Simulation summary

zero-dimensional perovskite PbCs4Br6 (R-3c), neutral vacancy on the Cs sublattice, Wyckoff 6a, (x, y, z) = (0, 0, 0.25), Cs-rich chemical potentials by r2SCAN+rVV10 => unrelaxed defect formation energy 4.95 eV, net moment change 1 Bohr magnetons
Y2MoO3(SeO3)3 (P-1), interstitial Mo by r2SCAN with HSE06 band edges => N_unpaired (q = -2) 0.00, N_unpaired (q = -3) 1